DFT results

Q: What does GGA-PBEsol give for a neutral Na-site vacancy (V_Na) (site 1 of 4) in tetrasodium orthosilicate (Na4SiO4) (P-1, No. 2) (periodic cell with 36 atoms)?
A: The mean radial displacement of the defect's first coordination shell (positive outward) is 0.106 angstrom and the greatest distance moved by any host atom is 0.189 angstrom.

Q: What does GGA-PBEsol give for a neutral Sn-site vacancy (V_Sn) in rock-salt tin arsenide (periodic cell with 32 atoms)?
A: The mean radial displacement of the defect's first coordination shell (positive outward) is 0.054 angstrom and the greatest distance moved by any host atom is 0.054 angstrom.